DFT results

Calculations on HfZrC in C2/m with the Boltzmann equation for a metal (r²SCAN, scaled by Ziman's formula, with PBEsol's spin-orbit correction) yield a phonon-limited resistivity at 77 K from the Ziman formula (r2SCAN, including any spin-orbit correction) of 4.25 uOhm cm.

Calculations on LiSc2Pt2 in Immm with the Boltzmann equation for a metal (r²SCAN, scaled by Ziman's formula, with PBEsol's spin-orbit correction) yield a phonon-limited resistivity at 77 K from the Ziman formula (r2SCAN, including any spin-orbit correction) of 5.16 uOhm cm.

Calculations on CaAu4Cd2 in I4/mmm with the Boltzmann equation for a metal (r²SCAN, scaled by Ziman's formula, with PBEsol's spin-orbit correction) yield a phonon-limited resistivity at 77 K from the Ziman formula (r2SCAN, including any spin-orbit correction) of 3.41 uOhm cm.

With the Boltzmann equation for a metal (r²SCAN, scaled by Ziman's formula, with PBEsol's spin-orbit correction), we obtain for HfTaAlC in P63mc (spin-orbit: if heavy) a phonon-limited resistivity at 77 K from the Ziman formula (r2SCAN, including any spin-orbit correction) of 2.27 uOhm cm.

With the Boltzmann equation for a metal (r²SCAN, scaled by Ziman's formula, with PBEsol's spin-orbit correction), we obtain for Ta4GeC2 in Cmcm a phonon-limited resistivity at 77 K from the Ziman formula (r2SCAN, including any spin-orbit correction) of 11.35 uOhm cm.

With the Boltzmann equation for a metal (r²SCAN, scaled by Ziman's formula, with PBEsol's spin-orbit correction), we obtain for TiTc2Bi in Fm-3m, #225 (spin-orbit: if heavy) a phonon-limited resistivity at 77 K from the Ziman formula (r2SCAN, including any spin-orbit correction) of 2.29 uOhm cm.

With the Boltzmann equation for a metal (r²SCAN, scaled by Ziman's formula, with PBEsol's spin-orbit correction), we obtain for A15 Zr3Hg a phonon-limited resistivity at 77 K from the Ziman formula (r2SCAN, including any spin-orbit correction) of 5.14 uOhm cm.

Calculations on Ba3Pd4Sb4 in C2/m, #12 with the Boltzmann equation for a metal (r²SCAN, scaled by Ziman's formula, with PBEsol's spin-orbit correction) yield a phonon-limited resistivity at 77 K from the Ziman formula (r2SCAN, including any spin-orbit correction) of 14.50 uOhm cm.